Formula & System & Theory & Remark & Core-level P 2p3/2 binding-energy shift (relative to P bonded to 3 O and C in gaseous BuPO3H2) [eV] \\
\hline
non-crystalline SiO2 carrying 4.1 fluorine atoms per nm² of surface & P atom (bonded to 3 O and C) of intact adsorbed BuPO3H2, coverage 0.69 per nm² & HSE06 ΔSCF on r²SCAN+rVV10 geometries & not checked against measurements; one small patch, and a learned potential made the glass; the surface is metastable, as it has a lower form & 1.69 \\